DFT results

Within GGA-PBE, Pt<sub>8</sub>GeSi<sub>7</sub> (space group Pm) (+2.4% equibiaxial strain in (001)) is found to have a maximum first-shell Si–neighbour separation r<sub>max</sub> of 2.970 Å and a (001) out-of-plane strain of -2.128 %.

Within GGA-PBEsol, orthorhombic MgSiN2 (space group Pna21) (-1.2% biaxial strain in the (010) plane) is found to have a maximum first-shell Si–neighbour separation r<sub>max</sub> of 1.756 Å and a (010) out-of-plane strain of 1.097 %.

Within GGA-PBEsol, GeSiO<sub>4</sub> (space group Cmmm) (at 6 GPa) is found to have a maximum first-shell Si–neighbour separation r<sub>max</sub> of 1.791 Å and a volume change of -2.178 %.

GeSi2N4 (space group Pm) (+3% uniaxial strain along [010]) was studied in GGA-PBEsol, where its maximum first-shell Si–neighbour separation r<sub>max</sub> equals 1.788 Å and its mean lateral strain ε<sub>lat</sub> equals -0.592 %.